Calculated properties

Q: What does r²SCAN with HSE06's shift give for a-Ge$_{25}$As$_{14}$Te$_{33}$Se$_{28}$ (remark: a learned potential made the glass)?
A: The refractive index at 1550 nm is 3.376.

Task: estimate the r2SCAN result for amorphous 68.4SiO$_{2}$·19.7Al$_{2}$O$_{3}$·11.8Y$_{2}$O$_{3}$ (remark: a learned potential made the glass).
Answer: formation energy -3.111 eV/atom

Q: What does r2SCAN give for amorphous 82.4HfO$_{2}$·17.6Ta$_{2}$O$_{5}$ (remark: a learned potential made the glass)?
A: The static dielectric constant is 18.3.

Q: What does r2SCAN give for amorphous 62.5Al$_{2}$O$_{3}$·16.1Li$_{2}$O·21.4SiO$_{2}$ (remark: a learned potential made the glass)?
A: The static dielectric constant is 7.77.

Q: What does r²SCAN with HSE06's shift give for amorphous Sb52Te33S15 (remark: a learned potential made the glass)?
A: The refractive index at 1550 nm is 4.932.

Task: estimate the r²SCAN with HSE06's shift result for a-Ge$_{22}$As$_{20}$Se$_{58}$ (remark: a learned potential made the glass).
Answer: refractive index at 1550 nm 2.616

Task: estimate the r²SCAN with HSE06's shift result for amorphous 66.7In$_{2}$O$_{3}$·33.3SnO$_{2}$ (remark: a learned potential made the glass).
Answer: refractive index at 633 nm 2.142

Task: estimate the r2SCAN result for amorphous 43.8HfO$_{2}$·31.2BaO·20.8TiO$_{2}$·4.2Al$_{2}$O$_{3}$ (remark: a learned potential made the glass).
Answer: static dielectric constant 16.3

Task: estimate the r²SCAN+rVV10 result for amorphous 73SiO$_{2}$·17BaO·10GeO$_{2}$ (remark: a learned potential made the glass).
Answer: density 3.115 g/cm³, Young's modulus 52.8 GPa, mean coordination of the cations 4.59, mean bond length 1.963 Å and formation energy -2.91 eV/atom

Q: What does r²SCAN with HSE06's shift give for amorphous 69.5SiO$_{2}$·19.8Al$_{2}$O$_{3}$·10.8CaO (remark: a learned potential made the glass)?
A: The calculated Tauc gap is 6.59 eV and the refractive index at 633 nm is 1.543.

Task: estimate the r²SCAN+rVV10 result for amorphous Si57B17Al14Ti12 oxide (remark: a learned potential made the glass).
Answer: density 2.331 g/cm³, Young's modulus 60.9 GPa, mean coordination of the cations 3.90, mean bond length 1.633 Å and formation energy -2.94 eV/atom

Q: What does r2SCAN give for amorphous 59.4SnO$_{2}$·21.2In$_{2}$O$_{3}$·19.4GeO$_{2}$ (remark: a learned potential made the glass)?
A: The static dielectric constant is 14.0.

Task: estimate the r²SCAN with HSE06's shift result for amorphous 56SiO$_{2}$·44CaO (remark: a learned potential made the glass).
Answer: calculated Tauc gap 6.34 eV and refractive index at 633 nm 1.601

Q: What does r²SCAN+rVV10 give for a-Si$_{0.94}$Zr$_{0.06}$O$_{0.332}$N$_{1.112}$ (remark: a learned potential made the glass)?
A: The density is 3.161 g/cm³, the Young's modulus is 211 GPa, the mean coordination of the cations is 4.10, the mean bond length is 1.761 Å and the formation energy is -1.47 eV/atom.

Q: What does r²SCAN with HSE06's shift give for a-B$_{0.61}$Si$_{0.39}$O$_{1.43}$N$_{0.177}$ (remark: a learned potential made the glass)?
A: The calculated Tauc gap is 6.21 eV and the refractive index at 633 nm is 1.512.

Q: What does r²SCAN with HSE06's shift give for amorphous 88.7Y$_{2}$O$_{3}$·11.3HfO$_{2}$ (remark: a learned potential made the glass)?
A: The calculated Tauc gap is 5.25 eV and the refractive index at 633 nm is 1.999.

Q: What does r2SCAN give for Fe$_{76}$Zr$_{12}$Si$_{12}$ metallic glass (remark: a learned potential made the glass)?
A: The density is 7.144 g/cm³, the mean coordination is 12.5, the mean bond length is 2.657 Å and the formation energy is -0.0578 eV/atom.

Q: What does r²SCAN with HSE06's shift give for amorphous As21Ge21Se49S9 (remark: a learned potential made the glass)?
A: The refractive index at 1550 nm is 2.648.

Task: estimate the r²SCAN+rVV10 result for amorphous Ti22Te78 oxide (remark: a learned potential made the glass).
Answer: density 5.287 g/cm³, Young's modulus 50.4 GPa, mean coordination of the cations 4.41, mean bond length 1.950 Å and formation energy -1.57 eV/atom

Task: estimate the r²SCAN+rVV10 result for amorphous 81.3SiO$_{2}$·7Y$_{2}$O$_{3}$·11.8SrO (remark: a learned potential made the glass).
Answer: density 2.932 g/cm³, Young's modulus 69.3 GPa, mean coordination of the cations 4.56, mean bond length 1.897 Å and formation energy -3.13 eV/atom

Task: estimate the r2SCAN result for Co$_{40}$Fe$_{28}$Nb$_{5}$B$_{27}$ metallic glass (remark: a learned potential made the glass).
Answer: density 7.805 g/cm³, mean coordination 11.9, mean bond length 2.416 Å and formation energy -0.0371 eV/atom

Task: estimate the r2SCAN result for amorphous 22Ta$_{2}$O$_{5}$·42.7SrO·35.4HfO$_{2}$ (remark: a learned potential made the glass).
Answer: static dielectric constant 14.4

Task: estimate the r2SCAN result for amorphous 96.9SiO$_{2}$·3.1Al$_{2}$O$_{3}$ (remark: a learned potential made the glass).
Answer: formation energy -2.919 eV/atom

Task: estimate the r²SCAN+rVV10 result for amorphous Zr51La26Ti12Si11 oxide (remark: a learned potential made the glass).
Answer: density 5.199 g/cm³, Young's modulus 101 GPa, mean coordination of the cations 6.25, mean bond length 2.196 Å and formation energy -3.59 eV/atom